DFT results

Calculations on C6H22Cl7N4Rh in C2/c, #15 with r2SCAN+rVV10 yield a c-axis hole effective mass of 19 m_0 and a hole eff. mass (b direction) of 42 m_0. Calculations on Ag2InS3 in Fdd2 with r2SCAN yield a formation energy from the elements of -0.34 eV per atom.